Calculated properties

r2SCAN ΔSCF on r2SCAN+rVV10 geometries run on clean m-ZrO₂(-111), surface Zr atom (bonded to 6 O, and to O of the adsorbate; 1.0 Å below the adsorbate-free surface's top heavy atom; one of 2 alike) beside intact adsorbed hexafluoroacetylacetone (enol), θ = 0.75 nm⁻² (remark: its lab check passed, but had no case like this; its calibration, in a metal, may not carry over; at best metastable, as a reacted form is lower; less sure for a transition metal in a compound) finished: Zr 3d5/2 XPS peak position on a binding-energy scale zeroed at the adsorbate-free surface's vacuum level and calibrated with one measured line = 186.87 eV